Simulation summary

Crystal  Symmetry  System  Functional  Result
Rb2TiCl4Br2  I4/mmm  (101) surface, 11.7 Å film  r2SCAN+D3(BJ)  ionisation energy 6.63 eV
Cr3MnGa2  P4mm  tin on the gallium site (Sn_Ga) (next to 6 Cr, 4 Ga and 4 Mn), 1 out of 8  r2SCAN+rVV10  density of electronic states g(E) within roughly 0.4 eV on either side of the Fermi level 0.733 states/eV per atom
BaMg3Ga2  C2/m  -  MACE-MPA-0 (machine-learned potential)  formation enthalpy -0.28 eV per atom
CaAgAl6  P4/mmm  neutral vacancy on the aluminum sublattice (V_Al) (4-fold site), supercell size: 32 atoms  r2SCAN+rVV10  density of electronic states g(E) within roughly 0.4 eV on either side of the Fermi level 0.262 states/eV per atom